Simulation summary

optB88-vdW//rev-vdW-DF2 predicts that the decomposition HCOOH* → HCO* + OH* at 1.9 (Cp) nm⁻² precoverage on Rh(111) (1.57 nm² surface supercell) (remark: the same calculation in rev-vdW-DF2 missed its lab check on clean surfaces' barriers; an adsorbed state may be short-lived) has a transition-state energy relative to the adsorbed reactant of 0.30 eV.
optB88-vdW//rev-vdW-DF2 gives the reaction MoH2Cp2* → MoHCp2* + H* on Mo(110) precovered with 11.4 O per nm² (1.75 nm² cell) (remark: the same calculation in rev-vdW-DF2 missed its lab check on clean surfaces' barriers; an adsorbate's ring lies on the surface, and has nearly left its metal; the layer has a lower arrangement that the search missed; the barrier may be far too high, as the path may not begin at the reactant's lowest pose; the layer rearranges into a higher form than its reference, and a lower one may exist; only an estimate, as no saddle converged) a transition-state energy relative to the adsorbed reactant of 0.84 eV.
r2SCAN+rVV10//rev-vdW-DF2 gives the dissociation of adsorbed Ir(CH₂CHCH₂)(CO)₃ into adsorbed Ir(CH₂CHCH)(CO)₃ and H on H-precovered Ir(211) (5.5 H atoms per nm²) (1.82 nm² surface supercell) (remark: the same calculation in rev-vdW-DF2 missed its lab check on clean surfaces' barriers; an adsorbed state may be short-lived; it may split as it lands) a transition-state energy relative to the adsorbed reactant of 0.62 eV.
r2SCAN+rVV10//rev-vdW-DF2 predicts that the reaction Ru(cymene)(chd)* → Ru(chd)* + cymene* on Ru(0001) precovered with 5.0 O per nm² (1.59 nm² cell, chd: 1,3-cyclohexadiene, cymene: p-cymene) (remark: the same calculation in rev-vdW-DF2 missed its lab check on clean surfaces' barriers; DFT didn't follow the whole path) has a transition-state energy relative to the adsorbed reactant of 0.76 eV.